Calculated properties

crystal  space group  method  magnetic moment [μ_B/atom]
NbCoTe$_2$  P2$_1$/c, monoclinic  r2SCAN+rVV10  0.0